r²SCAN run on hexagonal La2O3 (P-3m1), N on O's site, net spin 0 μB at charge +7 and 1 μB at charge +6, in a metastable form at charge +6 (remark: it has rearranged away from the named sites; one charge is never the lowest (negative U); an unsure charge correction; the carrier changes its orbital on the way; from an extrapolated curve; such barriers missed their lab check, and real ones can be far lower) finished: classical capture barrier from the configuration-coordinate curves (electron capture at charge +7) = 0.02 eV